We ran PBE+D3(BJ) on zinc-blende ZnSe and found that its calculated minimum direct band gap is 1.407 eV. Measurements on ZnSe (F-43m) find a band gap of 2.58 eV (298 K).